DFT results

With HSE06, we obtain for La3In4Ge2 (C2/m, #12) a lowest Γ-point phonon frequency excluding acoustic modes (imaginary reported as negative) of 45.95 cm⁻¹.